At the r2SCAN + Boltzmann transport with a constant mean free path level, Y$_2$Ni$_2$In (space group Cmmm) (r2SCAN-optimized geometry with lattice parameters c < a < b) (remark: this method missed its lab check; a component's sign depends on the scattering that is assumed; the bands' parts of the mean Hall coefficient nearly cancel, so unequal scattering could change even its sign; so anisotropic that a polycrystal's value can lie far from the mean) shows an ordinary Hall coefficient R$_0$ at 295 K in a weak field parallel to a (negative for electron-like carriers) of -2.80 ×10⁻¹⁰ m³/C, an ordinary R$_H$ (B ∥ b, B → 0, 295 K) of 0.271 ×10⁻¹⁰ m³/C, a low-field ordinary Hall coefficient R$_H$ at 295 K for B ∥ c of 0.422 ×10⁻¹⁰ m³/C and an orientation-averaged normal Hall coefficient at 295 K (low field, negative for n-type conduction) of -0.702 ×10⁻¹⁰ m³/C.
According to LAK + Boltzmann transport with a constant relaxation time, mitrofanovite Pt$_3$Te$_4$ (space group R$\bar{3}$m) (r2SCAN-optimized geometry) (remark: the same calculation in r2SCAN missed its lab check on Hall coefficients for a constant mean free path; without dispersion, so weakly bound layers or chains may lie too far apart; so anisotropic that a polycrystal's value can lie far from the mean) has an ordinary Hall coefficient R$_0$ at 295 K in a weak field parallel to a (negative for electron-like carriers) of 4.45 ×10⁻¹⁰ m³/C, a low-field ordinary Hall coefficient R$_H$ at 295 K for B ∥ c of 5.24 ×10⁻¹⁰ m³/C and an orientation-averaged normal Hall coefficient at 295 K (low field, negative for n-type conduction) of 4.71 ×10⁻¹⁰ m³/C.
At the PBEsol + Boltzmann transport with electron-phonon scattering level, Heusler LuPd$_2$In (remark: the same calculation in r2SCAN missed its lab check on Hall coefficients for a constant mean free path; the functionals disagree on the Hall coefficient's sign) shows an ordinary low-field Hall coefficient R$_H$ at 295 K (negative for electrons) of 0.223 ×10⁻¹⁰ m³/C and a phonon-limited μ$_H$(295 K) of 1.4 cm² V⁻¹ s⁻¹.
According to r2SCAN + Boltzmann transport with a constant relaxation time, LuNiAl$_2$ (space group Cmcm) (crystal structure from r2SCAN, cell edges a, c, b in order of increasing length) (remark: this method missed its lab check on Hall coefficients for a constant mean free path; a component's sign depends on the scattering that is assumed; so anisotropic that a polycrystal's value can lie far from the mean) has an ordinary Hall coefficient R$_0$ at 295 K in a weak field parallel to a (negative for electron-like carriers) of -0.061 ×10⁻¹⁰ m³/C, an ordinary R$_H$ (B ∥ b, B → 0, 295 K) of 1.97 ×10⁻¹⁰ m³/C, a low-field ordinary Hall coefficient R$_H$ at 295 K for B ∥ c of 3.10 ×10⁻¹⁰ m³/C and an orientation-averaged normal Hall coefficient at 295 K (low field, negative for n-type conduction) of 1.67 ×10⁻¹⁰ m³/C.
At the HSE06 + Boltzmann transport with a constant mean free path level, Ta5As4 (space group I4/m) (r2SCAN structure) (remark: the same calculation in r2SCAN missed its lab check; so anisotropic that a polycrystal's value can lie far from the mean) shows an ordinary Hall coefficient R$_0$ at 295 K in a weak field parallel to a (negative for electron-like carriers) of 0.857 ×10⁻¹⁰ m³/C, a low-field ordinary Hall coefficient R$_H$ at 295 K for B ∥ c of -29.3 ×10⁻¹⁰ m³/C and an orientation-averaged normal Hall coefficient at 295 K (low field, negative for n-type conduction) of -9.19 ×10⁻¹⁰ m³/C.
According to r2SCAN + Boltzmann transport with a constant mean free path, BiPtSe (space group P2$_1$3) (r2SCAN-optimized geometry) (remark: this method missed its lab check; the mean Hall coefficient's sign depends on the scattering that is assumed; the bands' parts of the mean Hall coefficient nearly cancel, so unequal scattering could change even its sign) has an ordinary low-field Hall coefficient R$_H$ at 295 K (negative for electrons) of 2.13 ×10⁻¹⁰ m³/C.
According to LAK + Boltzmann transport with a constant mean free path, BaAu$_2$Sn$_2$ (space group P4/nmm) (r2SCAN-optimized geometry) (remark: the same calculation in r2SCAN missed its lab check; so anisotropic that a polycrystal's value can lie far from the mean) has an ordinary Hall coefficient R$_0$ at 295 K in a weak field parallel to a (negative for electron-like carriers) of 3.78 ×10⁻¹⁰ m³/C, a low-field ordinary Hall coefficient R$_H$ at 295 K for B ∥ c of -1.50 ×10⁻¹⁰ m³/C and an orientation-averaged normal Hall coefficient at 295 K (low field, negative for n-type conduction) of 2.02 ×10⁻¹⁰ m³/C.
At the r2SCAN + Boltzmann transport with a constant relaxation time level, Mg$_3$Pt (space group P6$_3$/mmc) (r2SCAN-optimized geometry) (remark: this method missed its lab check on Hall coefficients for a constant mean free path; a component's sign depends on the scattering that is assumed) shows an ordinary Hall coefficient R$_0$ at 295 K in a weak field parallel to a (negative for electron-like carriers) of 0.876 ×10⁻¹⁰ m³/C, a low-field ordinary Hall coefficient R$_H$ at 295 K for B ∥ c of 2.52 ×10⁻¹⁰ m³/C and an orientation-averaged normal Hall coefficient at 295 K (low field, negative for n-type conduction) of 1.42 ×10⁻¹⁰ m³/C.
At the LAK + Boltzmann transport with a constant relaxation time level, Ca$_2$N (space group R$\bar{3}$m) (r2SCAN-optimized geometry) (remark: the same calculation in r2SCAN missed its lab check on Hall coefficients for a constant mean free path; without dispersion, so weakly bound layers or chains may lie too far apart; so anisotropic that a polycrystal's value can lie far from the mean) shows an ordinary Hall coefficient R$_0$ at 295 K in a weak field parallel to a (negative for electron-like carriers) of -8.32 ×10⁻¹⁰ m³/C, a low-field ordinary Hall coefficient R$_H$ at 295 K for B ∥ c of -4.60 ×10⁻¹⁰ m³/C and an orientation-averaged normal Hall coefficient at 295 K (low field, negative for n-type conduction) of -7.08 ×10⁻¹⁰ m³/C.
According to PBEsol + Boltzmann transport with electron-phonon scattering, CaTl$_3$ (space group Pm$\bar{3}$m) (remark: the same calculation in r2SCAN missed its lab check on Hall coefficients for a constant mean free path) has an ordinary low-field Hall coefficient R$_H$ at 295 K (negative for electrons) of -0.512 ×10⁻¹⁰ m³/C and a phonon-limited μ$_H$(295 K) of 3.4 cm² V⁻¹ s⁻¹.
At the r2SCAN + Boltzmann transport with a constant relaxation time level, 2H-CaGe$_2$ (r2SCAN-optimized geometry) (remark: this method missed its lab check on Hall coefficients for a constant mean free path; the mean Hall coefficient's sign depends on the scattering that is assumed) shows an ordinary Hall coefficient R$_0$ at 295 K in a weak field parallel to a (negative for electron-like carriers) of 50.9 ×10⁻¹⁰ m³/C, a low-field ordinary Hall coefficient R$_H$ at 295 K for B ∥ c of 5.83 ×10⁻¹⁰ m³/C and an orientation-averaged normal Hall coefficient at 295 K (low field, negative for n-type conduction) of 35.9 ×10⁻¹⁰ m³/C.
At the HSE06 + Boltzmann transport with a constant mean free path level, L12 ScPd3 (space group Pm-3m) (r2SCAN structure) (remark: the same calculation in r2SCAN missed its lab check) shows an ordinary low-field Hall coefficient R$_H$ at 295 K (negative for electrons) of 1.36 ×10⁻¹⁰ m³/C.
At the PBEsol + Boltzmann transport with a constant relaxation time level, YIr$_3$B$_2$ (space group P6/mmm) (r2SCAN-optimized geometry) (remark: the same calculation in r2SCAN missed its lab check on Hall coefficients for a constant mean free path; so anisotropic that a polycrystal's value can lie far from the mean) shows an ordinary Hall coefficient R$_0$ at 295 K in a weak field parallel to a (negative for electron-like carriers) of 2.43 ×10⁻¹⁰ m³/C, a low-field ordinary Hall coefficient R$_H$ at 295 K for B ∥ c of -6.92 ×10⁻¹⁰ m³/C and an orientation-averaged normal Hall coefficient at 295 K (low field, negative for n-type conduction) of -0.688 ×10⁻¹⁰ m³/C.
At the PBEsol + Boltzmann transport with a constant mean free path level, LaNi$_4$B (space group P6/mmm) (r2SCAN-optimized geometry) (remark: the same calculation in r2SCAN missed its lab check; so anisotropic that a polycrystal's value can lie far from the mean) shows an ordinary Hall coefficient R$_0$ at 295 K in a weak field parallel to a (negative for electron-like carriers) of 1.72 ×10⁻¹⁰ m³/C, a low-field ordinary Hall coefficient R$_H$ at 295 K for B ∥ c of 5.86 ×10⁻¹⁰ m³/C and an orientation-averaged normal Hall coefficient at 295 K (low field, negative for n-type conduction) of 3.10 ×10⁻¹⁰ m³/C.
According to HSE06 + Boltzmann transport with a constant relaxation time, Na$_2$Tl (space group C222$_1$) (crystal structure from r2SCAN, cell edges a, c, b in order of increasing length) (remark: the same calculation in r2SCAN missed its lab check on Hall coefficients for a constant mean free path; its Fermi surface is small, so slight doping could change this greatly) has an ordinary Hall coefficient R$_0$ at 295 K in a weak field parallel to a (negative for electron-like carriers) of -56.2 ×10⁻¹⁰ m³/C, an ordinary R$_H$ (B ∥ b, B → 0, 295 K) of -163 ×10⁻¹⁰ m³/C, a low-field ordinary Hall coefficient R$_H$ at 295 K for B ∥ c of -208 ×10⁻¹⁰ m³/C and an orientation-averaged normal Hall coefficient at 295 K (low field, negative for n-type conduction) of -142 ×10⁻¹⁰ m³/C.
At the HSE06 + Boltzmann transport with a constant mean free path level, LuNi$_2$Si$_2$ (space group I4/mmm) (r2SCAN-optimized geometry) (remark: the same calculation in r2SCAN missed its lab check) shows an ordinary Hall coefficient R$_0$ at 295 K in a weak field parallel to a (negative for electron-like carriers) of 0.581 ×10⁻¹⁰ m³/C, a low-field ordinary Hall coefficient R$_H$ at 295 K for B ∥ c of -0.591 ×10⁻¹⁰ m³/C and an orientation-averaged normal Hall coefficient at 295 K (low field, negative for n-type conduction) of 0.190 ×10⁻¹⁰ m³/C.